First-principles data

Formula & Space group & Functional & Volume [A^3/atom] \\
\hline
MgHg2Zn2S5 & R3m & DFT (PBEsol) & 22 \\